Computed values

CaBiF6 [#148] was studied in r2SCAN shifted to the HSE06 gap, where its refractive index in the long-wavelength limit equals 1.63, its electronic contribution to the dielectric constant equals 2.65, its index of refraction n for 589 nm light equals 1.45, its long-wavelength birefringence equals 0.038, its double refraction for 589 nm light equals 0.044 and its threshold energy for direct absorption of 1 per micrometer equals 1.63 eV.
BaRuV2O8 [#12] was studied in r2SCAN shifted to the HSE06 gap, where its refractive index in the long-wavelength limit equals 2.35, its electronic contribution to the dielectric constant equals 5.58, its index of refraction n for 589 nm light equals 2.15, its long-wavelength birefringence equals 0.540, its double refraction for 589 nm light equals 0.499 and its threshold energy for direct absorption of 1 per micrometer equals 1.69 eV.
RbK2CrF8 [#10] was studied in r2SCAN+U shifted to the HSE06 gap, where its refractive index in the long-wavelength limit equals 1.51, its electronic contribution to the dielectric constant equals 2.30, its index of refraction n for 589 nm light equals 1.54, its long-wavelength birefringence equals 0.141, its double refraction for 589 nm light equals 0.173 and its Abbe number equals 28.
AsN2H6 [P-1] was studied in r2SCAN+rVV10 shifted to the HSE06 gap, where its refractive index in the long-wavelength limit equals 3.09.
CoAlF5 [#71] was studied in r2SCAN+U shifted to the HSE06 gap, where its refractive index in the long-wavelength limit equals 1.43, its electronic contribution to the dielectric constant equals 2.05, its index of refraction n for 589 nm light equals 1.44, its long-wavelength birefringence equals 0.014, its double refraction for 589 nm light equals 0.015 and its Abbe number equals 95.
Within r2SCAN+U+rVV10 shifted to the HSE06 gap, KMnH2Cl8 [#2] is found to have a refractive index in the long-wavelength limit of 2.09, an electronic contribution to the dielectric constant of 4.40, an index of refraction n for 589 nm light of 1.94, a long-wavelength birefringence of 0.463, a double refraction for 589 nm light of 0.378 and a threshold energy for direct absorption of 1 per micrometer of 1.39 eV.
Rb4NpPu3Te8 [R-3m] was studied in r2SCAN+rVV10 shifted to the HSE06 gap, where its refractive index in the long-wavelength limit equals 2.45, its electronic contribution to the dielectric constant equals 6.00, its index of refraction n for 589 nm light equals 2.92, its long-wavelength birefringence equals 0.284, its double refraction for 589 nm light equals 0.812 and its threshold energy for direct absorption of 1 per micrometer equals 1.86 eV.
Within r2SCAN+U shifted to the HSE06 gap, double perovskite La2CoFeO6 [#14] is found to have a refractive index in the long-wavelength limit of 2.35, an electronic contribution to the dielectric constant of 5.54, an index of refraction n for 589 nm light of 2.47, a long-wavelength birefringence of 0.030, a double refraction for 589 nm light of 0.035 and an Abbe number of 14.
Cs8I3Br4 [C2/m] was studied in r2SCAN+rVV10 shifted to the HSE06 gap, where its refractive index in the long-wavelength limit equals 1.94, its electronic contribution to the dielectric constant equals 3.76, its index of refraction n for 589 nm light equals 1.50, its long-wavelength birefringence equals 0.056, its double refraction for 589 nm light equals 0.065 and its threshold energy for direct absorption of 1 per micrometer equals 0.69 eV.
Within r2SCAN+U+rVV10 shifted to the HSE06 gap, CrH2Br6 [C2/c] is found to have a refractive index in the long-wavelength limit of 2.04, an electronic contribution to the dielectric constant of 4.17, an index of refraction n for 589 nm light of 2.28, a long-wavelength birefringence of 0.194, a double refraction for 589 nm light of 0.481 and a threshold energy for direct absorption of 1 per micrometer of 1.76 eV.
KBa2CeF8 [I-4m2] was studied in r2SCAN+U shifted to the HSE06 gap, where its refractive index in the long-wavelength limit equals 1.47, its electronic contribution to the dielectric constant equals 2.15, its index of refraction n for 589 nm light equals 1.47, its long-wavelength birefringence equals 0.004, its double refraction for 589 nm light equals 0.004 and its Abbe number equals 100.
Within r2SCAN shifted to the HSE06 gap, KRuV2O8 [#12] is found to have a refractive index in the long-wavelength limit of 2.21, an electronic contribution to the dielectric constant of 4.87, an index of refraction n for 589 nm light of 2.45, a long-wavelength birefringence of 0.160, a double refraction for 589 nm light of 0.424 and a threshold energy for direct absorption of 1 per micrometer of 2.27 eV.